Simulation summary

When the reaction O-[C5H10F3Si]* + MoO2Cl2 → O-MoOCl2(O[C5H10F3Si])* at a full inhibitor layer of (dimethylamino)dimethyl(3,3,3-trifluoropropyl)silane (bound by SiMe2(C2H4CF3)(NMe2) + H* → SiC5H10F3* + C2H7N; 2.1 per nm²) on amorphous SiO₂ surface bearing 4.1 OH groups per nm² (1.45 nm² slab cell, gas phase at 10 Pa) is calculated with transition-state theory on r2SCAN+rVV10 (remark: not checked against measurements; an unconfirmed saddle; one patch of a glass that a learned potential made; the product can fall back, so it assumes a further step that takes 1 s; the slab has a lower form; with estimated vibrations), the log₁₀ of the net reaction rate per surface site (s⁻¹) at 250 °C, side reactions ignored is -14.1, the log₁₀ of the net reaction rate per surface site (s⁻¹) at 400 °C, side reactions ignored is -11.7 and the log₁₀ of the net reaction rate per surface site (s⁻¹) at 550 °C, side reactions ignored is -12.0. We ran r2SCAN+rVV10 on the reaction O-H* + MoO2Cl2 → O-MoO2Cl* + HCl at a full inhibitor layer of butanethiol (bound by BuSH + OH* → C4H9S* + H2O; 3.8 per nm²), less one molecule per cell, on hydroxylated monoclinic HfO2(-111), with 2.3 terminal OH and 2.3 bridging OH per nm² (1.31 nm² cell) (remark: not checked against measurements) and found that its reaction energy from the separated reactants to the separated products is -0.04 eV. When the reaction TaCl5 → TaCl4* + Cl* at a full inhibitor layer of aniline (bound by aniline → C6H6N* + ½ H2; 2.7 per nm²), less one molecule per cell, on bare W(110) (1.48 nm² cell) is calculated with optB88-vdW//r2SCAN+rVV10 (remark: not checked against measurements), the ΔE‡ relative to the separated reactants is -2.69 eV, the E_TS − E_IS, with the adsorbed state as initial state (IS) is 0.60 eV and the energy change of reaction from isolated reactants to adsorbed products is -2.66 eV. When the reaction [C6H6N]* + MoCl5 → Cl* + [C6H6N]MoCl4* at a full inhibitor layer of aniline (bound by aniline → C6H6N* + ½ H2; 3.7 per nm²) on clean copper (110) surface (surface cell area 1.08 nm²) is calculated with rev-vdW-DF2//r2SCAN+rVV10 (remark: not checked against measurements; a lower path may exist; an unconfirmed saddle; the adsorbed precursor is ionized, so this holds only at about one per cell), the E_TS − E_IS, with the adsorbed state as initial state (IS) is 0.95 eV. When the reaction Al(iBu)3 → C12H26Al* + H* (by C-H scission; Al(iBu)3 = triisobutylaluminium) at a full inhibitor layer of butanethiol (bound by BuSH → C4H9S* + ½ H2; 5.7 per nm²) on clean ruthenium (0001) surface (1.57 nm² slab cell, gas phase at 10 Pa) is calculated with transition-state theory on rev-vdW-DF2//r2SCAN+rVV10 (remark: not checked against measurements; from a constrained structure, not a true saddle; the final products' energy is unknown; the inhibitors move aside, over an unknown barrier; with estimated vibrations), the log₁₀ of the net reaction rate per surface site (s⁻¹) at 150 °C, side reactions ignored is -39.8, the log₁₀ of the net reaction rate per surface site (s⁻¹) at 250 °C, side reactions ignored is -32.7 and the log₁₀ of the net reaction rate per surface site (s⁻¹) at 350 °C, side reactions ignored is -27.8. When dicarbonyl(methylcyclopentadienyl)(nitrosyl)molybdenum adsorbed on a full inhibitor layer of aniline (bound by aniline → C6H6N* + ½ H2; 2.6 per nm²), less one molecule per cell, on clean molybdenum (110) surface (surface cell area 1.54 nm²) is calculated with r2SCAN+rVV10 (remark: not checked against measurements; the adsorbed molecule has taken so much charge that it has all but reacted), the molecular ΔE_ads (negative for binding) is -6.34 eV. We ran rev-vdW-DF2//r2SCAN+rVV10 on the reaction [C4H9S]* + Ru(EtCp)2 → EtCp* + [C4H9S]Ru(EtCp) (Ru(EtCp)2 = bis(ethylcyclopentadienyl)ruthenium) at a full inhibitor layer of butanethiol (bound by BuSH + OH* → C4H9S* + H2O; 3.8 per nm²) on disordered RuO₂ layer on Ru(0001), with 3.8 OH per nm² (a model of ruthenium's native oxide) (surface cell area 1.57 nm²) (remark: not checked against measurements; its electronic state is in doubt; one patch of a glass that a learned potential made) and found that its reaction energy from the separated reactants to the separated products is 3.30 eV. We ran rev-vdW-DF2//r2SCAN+rVV10 on the reaction Mo(CO)6 → Mo(CO)5* + CO* at a full inhibitor layer of ethanethiol (bound by EtSH → C2H5S* + ½ H2; 5.0 per nm²) on bare TiN(100) (1.78 nm² cell) (remark: not checked against measurements) and found that its ΔE‡ relative to the separated reactants is 2.03 eV, its transition-state energy difference between the inhibited and uninhibited surfaces (inhibited − uninhibited, each at its best site) is 2.60 eV and its energy change of reaction from isolated reactants to adsorbed products is 0.67 eV. We ran transition-state theory on optB88-vdW//r2SCAN+rVV10 on the reaction Ru(dmbd)(CO)3 → RuC9H10O3* (in which the surface's Si-N bond parts; Ru(dmbd)(CO)3 = tricarbonyl(2,3-dimethylbutadiene)ruthenium) on a-Si₃N₄ surface at coverages of 4.3 nm⁻² for F and 4.3 nm⁻² for NH (1.16 nm² slab cell, gas phase at 10 Pa) (remark: r2SCAN+rVV10 missed its lab check on sticking probabilities; its edge-sharing tetrahedra may be unusually reactive; one patch of a glass that a learned potential made; the product can fall back, so it assumes a further step that takes 1 s; the slab has a lower form; with estimated vibrations) and found that its log₁₀ of the net reaction rate per surface site (s⁻¹) at 150 °C, side reactions ignored is -16.3, its log₁₀ of the net reaction rate per surface site (s⁻¹) at 250 °C, side reactions ignored is -13.7, its log₁₀ of the net reaction rate per surface site (s⁻¹) at 350 °C, side reactions ignored is -12.1 and its log₁₀ of the net reaction rate per surface site (s⁻¹) at 450 °C, side reactions ignored is -12.2.